Within HSE12s, the cobalt tantalum silicide Co$_{2}$TaSi$_{2}$ (I4/mmm) is found to have a lowest optical-branch frequency at the BZ center (negative for an imaginary mode) of 129.3 cm-1.